According to r2SCAN with HSE06 band edges, the point defect H_i in hexagonal SZn has a ZPL position for electron capture by a center of charge 0 of 1.72 eV, a reorganization energy for electron capture by the q = 0 defect of 1.02 eV, an average phonon energy ⟨ħω⟩ for electron trapping at a defect of charge 0 of 23 meV, a lower bound to the Huang-Rhys S factor for electron capture at a centre in charge state 0 of 43.5, a classical barrier for nonradiative electron capture in the 0 charge state of 0.12 eV and a PL peak position for radiative electron capture by the 0 charge state of 0.71 eV.

At the hybrid DFT (HSE06) level, the point defect Cl_S in rhombohedral beta-CCuNS shows a (0/1−) acceptor level above the valence band of 0.69 eV and a (0/1−) acceptor level below the conduction band of 2.73 eV.

According to hybrid DFT (HSE06), Si vacancy in Ca4SiN4 (space group P21/c) has a (4+/3+) transition level above the valence band of 0.31 eV, a (4+/3+) transition level below the conduction band of 2.15 eV, a (3+/2+) triple donor level above the valence band of 0.81 eV, a (3+/2+) triple donor level below the conduction band of 1.65 eV, a (2+/1+) double donor level above the valence band of 1.28 eV and a (2+/1+) double donor level below the conduction band of 1.18 eV.

At the DFT (r2SCAN) level, a (100)-oriented surface of tetragonal AsPU (space group P4/nmm) (top layer AsPU, then AsPU) shows a work function of 4.04 eV.

At the DFT (r2SCAN) level, the (101) surface of La2IrO5 (space group I4/m) (ending in O over O and La) shows an outward displacement of the outermost O atoms relative to the slab centre of -0.12 angstrom.

According to hybrid DFT (HSE06), a (001)-oriented surface of monoclinic C4H16I4N2O2Pb (space group P21/c) (top layer H, then HI, from the bulk band edges) has a valence band maximum below the vacuum level of 5.65 eV.

At the DFT (r2SCAN) level, a (101)-oriented surface of tetragonal MnRuSi2Y (space group I-4m2) (top layer Mn, then Si) shows a work function of 4.11 eV.

At the r2SCAN+rVV10 level, triclinic I6LiSc2 (space group P-1) shows a modulus of the Sc atomic spin moment with SO coupling of 0.34 μ_B.